r2SCAN meta-GGA run on WMnCo intermetallic (Imma) finished: number of electrons in occupied 5d states per W atom = 5.1, barycentre of the filled part of the W 5d band referenced to the Fermi energy = -2.75 eV, number of electrons in occupied 3d states per Mn atom = 5.7, barycentre of the filled part of the Mn 3d band referenced to the Fermi energy = -3.05 eV, number of electrons in occupied 3d states per Co atom = 7.8, barycentre of the filled part of the Co 3d band referenced to the Fermi energy = -2.37 eV
r2SCAN+rVV10 run on C7H4N2F2 (P-1) finished: number of electrons in occupied 2p states per F atom = 5.3, occupied F 2p band centre relative to the VBM = -4.78 eV
r2SCAN meta-GGA run on TlPaNpO6 (thallium protactinium neptunium oxide) (Imma) finished: number of electrons in occupied 6s states per Tl atom = 1.9, occupied Tl 6s band centre relative to the VBM = -3.90 eV, number of electrons in occupied 6p states per Tl atom = 0.3, occupied Tl 6p band centre relative to the VBM = -2.73 eV, number of electrons in occupied 6d states per Pa atom = 1.5, occupied Pa 6d band centre relative to the VBM = -3.44 eV
r2SCAN meta-GGA run on Au3In2 intermetallic (P-3m1) finished: number of electrons in occupied 5d states per Au atom = 9.6, barycentre of the filled part of the Au 5d band referenced to the Fermi energy = -4.84 eV, number of electrons in occupied 5s states per In atom = 1.3, barycentre of the filled part of the In 5s band referenced to the Fermi energy = -5.83 eV, number of electrons in occupied 5p states per In atom = 2.2, barycentre of the filled part of the In 5p band referenced to the Fermi energy = -3.78 eV
r2SCAN meta-GGA run on NiPdAuIn (F-43m) finished: number of electrons in occupied 3d states per Ni atom = 9.0, barycentre of the filled part of the Ni 3d band referenced to the Fermi energy = -1.23 eV, number of electrons in occupied 4d states per Pd atom = 9.4, barycentre of the filled part of the Pd 4d band referenced to the Fermi energy = -3.11 eV, number of electrons in occupied 5d states per Au atom = 9.7, barycentre of the filled part of the Au 5d band referenced to the Fermi energy = -4.69 eV
r2SCAN+U run on TiNb3O2Cl7 (C2/c) finished: number of electrons in occupied 3p states per Cl atom = 5.3, occupied Cl 3p band centre relative to the VBM = -3.85 eV
r2SCAN meta-GGA run on Ca3LaTl4 intermetallic (R-3m) finished: number of electrons in occupied 5d states per La atom = 2.2, barycentre of the filled part of the La 5d band referenced to the Fermi energy = -2.19 eV, number of electrons in occupied 4f states per La atom = 0.2, barycentre of the filled part of the La 4f band referenced to the Fermi energy = -0.97 eV, number of electrons in occupied 6s states per Tl atom = 1.6, barycentre of the filled part of the Tl 6s band referenced to the Fermi energy = -6.68 eV
r2SCAN+rVV10 run on CaLa2N (calcium lanthanum nitride) (R3m) finished: number of electrons in occupied 5d states per La atom = 1.9, barycentre of the filled part of the La 5d band referenced to the Fermi energy = -1.80 eV, number of electrons in occupied 4f states per La atom = 0.2, barycentre of the filled part of the La 4f band referenced to the Fermi energy = -1.94 eV, number of electrons in occupied 2p states per N atom = 3.9, barycentre of the filled part of the N 2p band referenced to the Fermi energy = -3.26 eV
r2SCAN meta-GGA run on Sr2Pd3AgGe4 (strontium palladium silver germanide) (P-4m2) finished: number of electrons in occupied 4d states per Pd atom = 9.3, barycentre of the filled part of the Pd 4d band referenced to the Fermi energy = -3.47 eV, number of electrons in occupied 4d states per Ag atom = 9.7, barycentre of the filled part of the Ag 4d band referenced to the Fermi energy = -5.38 eV, number of electrons in occupied 4s states per Ge atom = 1.6, barycentre of the filled part of the Ge 4s band referenced to the Fermi energy = -8.58 eV
r2SCAN meta-GGA run on YPd4CuSn2 (R-3m) finished: number of electrons in occupied 5s states per Sn atom = 1.4, barycentre of the filled part of the Sn 5s band referenced to the Fermi energy = -8.18 eV, number of electrons in occupied 5p states per Sn atom = 2.8, barycentre of the filled part of the Sn 5p band referenced to the Fermi energy = -3.59 eV
r2SCAN meta-GGA run on Rb2K2Sb2O5 (Cm) finished: number of electrons in occupied 5p states per Sb atom = 1.8, occupied Sb 5p band centre relative to the VBM = -2.78 eV, number of electrons in occupied 2p states per O atom = 5.1, occupied O 2p band centre relative to the VBM = -1.77 eV
r2SCAN+rVV10 run on C4H16B5NO11 (P1) finished: number of electrons in occupied 2p states per O atom = 4.9, occupied O 2p band centre relative to the VBM = -3.31 eV, number of electrons in occupied 2p states per N atom = 4.0, occupied N 2p band centre relative to the VBM = -6.46 eV
r2SCAN meta-GGA run on BaNiPdSn2 (I-4m2) finished: number of electrons in occupied 5s states per Sn atom = 1.6, barycentre of the filled part of the Sn 5s band referenced to the Fermi energy = -7.45 eV, number of electrons in occupied 5p states per Sn atom = 3.1, barycentre of the filled part of the Sn 5p band referenced to the Fermi energy = -2.55 eV
r2SCAN meta-GGA run on CsCl-type VRu finished: number of electrons in occupied 3d states per V atom = 3.8, barycentre of the filled part of the V 3d band referenced to the Fermi energy = -2.71 eV, number of electrons in occupied 4d states per Ru atom = 7.3, barycentre of the filled part of the Ru 4d band referenced to the Fermi energy = -3.58 eV
r2SCAN+rVV10 run on HgIn4Se3 (mercury indium selenide) (Pmn21) finished: number of electrons in occupied 5d states per Hg atom = 9.9, barycentre of the filled part of the Hg 5d band referenced to the Fermi energy = -7.53 eV, number of electrons in occupied 5s states per In atom = 1.5, barycentre of the filled part of the In 5s band referenced to the Fermi energy = -4.70 eV, number of electrons in occupied 5p states per In atom = 1.5, number of electrons in occupied 4p states per Se atom = 4.5
r2SCAN+U run on Zn2CrTa2O8 (zinc chromium tantalum oxide) (P-1) finished: number of electrons in occupied 2p states per O atom = 5.0, occupied O 2p band centre relative to the VBM = -5.34 eV
r2SCAN meta-GGA run on Ca2Ag2Al3 intermetallic (C2/m) finished: number of electrons in occupied 4d states per Ag atom = 9.8, barycentre of the filled part of the Ag 4d band referenced to the Fermi energy = -5.62 eV, number of electrons in occupied 3p states per Al atom = 2.7, barycentre of the filled part of the Al 3p band referenced to the Fermi energy = -2.59 eV
r2SCAN+rVV10 run on C6H6AgNO3S (P21/c) finished: number of electrons in occupied 2p states per N atom = 4.1, occupied N 2p band centre relative to the VBM = -6.10 eV, number of electrons in occupied 1s states per H atom = 0.6, occupied H 1s band centre relative to the VBM = -6.56 eV, number of electrons in occupied 3p states per S atom = 1.5, occupied S 3p band centre relative to the VBM = -7.42 eV
r2SCAN+rVV10 run on C18H22N4O4 (P-1) finished: number of electrons in occupied 2p states per N atom = 3.4, occupied N 2p band centre relative to the VBM = -4.03 eV
r2SCAN meta-GGA run on La4Ge2Bi (I-42d) finished: number of electrons in occupied 4p states per Ge atom = 3.0, barycentre of the filled part of the Ge 4p band referenced to the Fermi energy = -1.58 eV, number of electrons in occupied 6s states per Bi atom = 1.6, barycentre of the filled part of the Bi 6s band referenced to the Fermi energy = -10.93 eV, number of electrons in occupied 6p states per Bi atom = 3.6, barycentre of the filled part of the Bi 6p band referenced to the Fermi energy = -2.49 eV
r2SCAN meta-GGA run on RuB4 (ruthenium tetraboride) (Pmmn) finished: number of electrons in occupied 4d states per Ru atom = 7.0, barycentre of the filled part of the Ru 4d band referenced to the Fermi energy = -4.25 eV, number of electrons in occupied 2p states per B atom = 2.3, barycentre of the filled part of the B 2p band referenced to the Fermi energy = -6.06 eV
r2SCAN meta-GGA run on CaY5Zn6 intermetallic (Cmmm) finished: number of electrons in occupied 4d states per Y atom = 2.6, barycentre of the filled part of the Y 4d band referenced to the Fermi energy = -1.71 eV, number of electrons in occupied 3d states per Zn atom = 9.9, barycentre of the filled part of the Zn 3d band referenced to the Fermi energy = -7.19 eV
r2SCAN meta-GGA run on PdPt6Cu intermetallic (Fm-3m) finished: number of electrons in occupied 4d states per Pd atom = 9.2, barycentre of the filled part of the Pd 4d band referenced to the Fermi energy = -3.03 eV, number of electrons in occupied 5d states per Pt atom = 9.0, barycentre of the filled part of the Pt 5d band referenced to the Fermi energy = -3.37 eV, number of electrons in occupied 3d states per Cu atom = 9.8, barycentre of the filled part of the Cu 3d band referenced to the Fermi energy = -1.97 eV
r2SCAN meta-GGA run on LaGa3Ge (lanthanum gallium germanide) (Cmcm) finished: number of electrons in occupied 5d states per La atom = 2.0, barycentre of the filled part of the La 5d band referenced to the Fermi energy = -2.96 eV, number of electrons in occupied 4f states per La atom = 0.2, barycentre of the filled part of the La 4f band referenced to the Fermi energy = -1.49 eV, number of electrons in occupied 4s states per Ga atom = 1.1, barycentre of the filled part of the Ga 4s band referenced to the Fermi energy = -6.68 eV
r2SCAN+rVV10 run on KTl2UCl8 (potassium thallium uranium chloride) (P2/m) finished: number of electrons in occupied 3p states per K atom = 6.0, occupied K 3p band centre relative to the VBM = -12.20 eV, number of electrons in occupied 6s states per Tl atom = 1.9, occupied Tl 6s band centre relative to the VBM = -3.08 eV, number of electrons in occupied 6p states per Tl atom = 0.7, number of electrons in occupied 6d states per U atom = 2.4
r2SCAN+rVV10 run on BaCu2Te2Se6 (P-1) finished: number of electrons in occupied 5p states per Te atom = 3.8, occupied Te 5p band centre relative to the VBM = -3.28 eV, number of electrons in occupied 4p states per Se atom = 4.6, occupied Se 4p band centre relative to the VBM = -2.89 eV
r2SCAN meta-GGA run on Ba2In3Ga4Ge (barium indium gallium germanide) (P-4m2) finished: number of electrons in occupied 5p states per Ba atom = 5.9, barycentre of the filled part of the Ba 5p band referenced to the Fermi energy = -14.07 eV, number of electrons in occupied 5s states per In atom = 1.1, barycentre of the filled part of the In 5s band referenced to the Fermi energy = -5.96 eV, number of electrons in occupied 5p states per In atom = 2.2, barycentre of the filled part of the In 5p band referenced to the Fermi energy = -3.23 eV
r2SCAN+rVV10 run on Cs2KSbCl6 (P21/c) finished: number of electrons in occupied 5p states per Cs atom = 6.0, occupied Cs 5p band centre relative to the VBM = -7.02 eV, number of electrons in occupied 3p states per K atom = 6.0, occupied K 3p band centre relative to the VBM = -12.16 eV, number of electrons in occupied 5s states per Sb atom = 2.0, occupied Sb 5s band centre relative to the VBM = -6.86 eV
r2SCAN meta-GGA run on Er4RhIn intermetallic (F-43m) finished: number of electrons in occupied 5p states per In atom = 2.4, barycentre of the filled part of the In 5p band referenced to the Fermi energy = -2.29 eV
r2SCAN meta-GGA run on Er3Cu4Ge4 (erbium copper germanide) (Immm) finished: number of electrons in occupied 4p states per Ge atom = 3.3, barycentre of the filled part of the Ge 4p band referenced to the Fermi energy = -3.07 eV
r2SCAN meta-GGA run on La2NiPt intermetallic (P21/m) finished: number of electrons in occupied 5d states per Pt atom = 8.9, barycentre of the filled part of the Pt 5d band referenced to the Fermi energy = -3.65 eV
r2SCAN meta-GGA run on TiRh6Al5 intermetallic (Cmmm) finished: number of electrons in occupied 3d states per Ti atom = 2.7, barycentre of the filled part of the Ti 3d band referenced to the Fermi energy = -3.46 eV, number of electrons in occupied 4d states per Rh atom = 8.5, barycentre of the filled part of the Rh 4d band referenced to the Fermi energy = -3.67 eV, number of electrons in occupied 3p states per Al atom = 2.1, barycentre of the filled part of the Al 3p band referenced to the Fermi energy = -4.73 eV